Simulation summary

| Compound | Symmetry | Case | Functional | 3rd-order/2nd-order force ratio in percent for thermal displacements with classical statistics | Four-phonon share of heat-carrying phonon scattering in per cent | off-diagonal contribution to lattice thermal conductivity in percent |
|---|---|---|---|---|---|---|
| Y6PdBr10 | P-1 | at 600 K | r²SCAN+rVV10 | 29 | 22 | 34 |
| LiSi<sub>2</sub>N<sub>3</sub> | Cmc2<sub>1</sub> | at 300 K | r2SCAN | 11 | 7 | 1 |
| BaSiTeO<sub>6</sub> | P312 | at 600 K | r2SCAN | 16 | 10 | 7 |
| BaCr<sub>2</sub>P<sub>4</sub>O<sub>14</sub> | P-1 | at 300 K | r²SCAN+U | 12 | 9 | 6 |
| BaTeO4 | P21/c | at 300 K | r2SCAN | 14 | 9 | 8 |
| olivine-type Mg2SiS4 | Pnma | at 300 K | r2SCAN | 16 | 5 | 9 |
| GaZn<sub>2</sub>AgSe<sub>4</sub> | I-42m | at 300 K | r2SCAN | 22 | 20 | 4 |
| IrPtZnO<sub>6</sub> | P-31c | at 300 K | r2SCAN | 14 | 9 | 5 |
| CoSrOSe | P6<sub>3</sub>mc | at 300 K | r2SCAN | 21 | 12 | 1 |
| Bi2PdO4 | P4/ncc | at 300 K | r2SCAN | 17 | 6 | 5 |
| NbCrBa<sub>2</sub>O<sub>6</sub> | P6<sub>3</sub>/mmc | at 600 K | r²SCAN+U | 19 | 9 | 25 |
| Li<sub>4</sub>SeO<sub>5</sub> | C2/c | at 300 K | r2SCAN | 16 | 7 | 6 |
| Bi<sub>4</sub>RuI<sub>2</sub> | I4/m | at 600 K | r²SCAN+rVV10 | 26 | 24 | 19 |
| MgS | R3m | at 300 K | r2SCAN | 21 | 12 | 1 |
| ZrY<sub>2</sub>O<sub>5</sub> | Pnma | at 600 K | r2SCAN | 16 | 8 | 25 |
| CuLaO<sub>2</sub> | P6<sub>3</sub>/mmc | at 300 K | r2SCAN | 20 | 13 | 1 |